Computed values

formula; symmetry; system; method; remark; mean electron effective mass [m_e]
Ag2CdSiS2Se2; C2, monoclinic; +1.6% strain along [010], no Poisson relaxation; r2SCAN+D3(BJ); -; 0.17
titanium(II) chloride (TiCl2); Fmm2, orthorhombic; -; r2SCAN+rVV10; doubtful; 1.15
ordered Si0.5Ge0.5; P-6m2, hexagonal; -; GLLB-SC; -; 0.32
C8H4N2S2; P21/c, monoclinic; at a pressure of 2 GPa; SG4; doubtful; 4.29
InGaSSe; Pmn21, orthorhombic; under biaxial strain of -1% in the (001) plane; DFT-LDA; doubtful: it relaxed to a cell whose proportions differ from the given one's by over 8%; 0.19
Pb4CdSe3Te2; R-3m, rhombohedral; -; GGA-PBEsol; -; 0.17
NaLiV2S4; P-3m1, trigonal; -; r2SCAN+D3(BJ); -; 0.89
Sr2Zr3O8; C2/m, monoclinic; -; r²SCAN; -; 1.29
WTeO6; P6/mmm, hexagonal; under biaxial strain of -1.2% in the (11-20) plane; GGA-PBEsol; -; 0.26
AsCl5; C2/m; at 2 GPa; r2SCAN+D3(BJ); -; 0.46
TiSSe; I212121, orthorhombic; uniaxial strain ε = -1% along [010]; GGA-PBEsol; -; 1.29
Na2AuGaF6; C2/m, monoclinic; -; GGA-PBEsol; -; 0.83
K6H2ClF3; Cm, monoclinic; -; r²SCAN; -; 0.55
Na2AgF3; P-3m1, trigonal; -; WC; -; 0.69
HfSi2O6; C222, orthorhombic; -; r²SCAN; -; 0.56
yttrium triiodide (YI3); -; two-dimensional (2D) nanosheet, using the NpI3 cell parameters; EV93; -; 0.66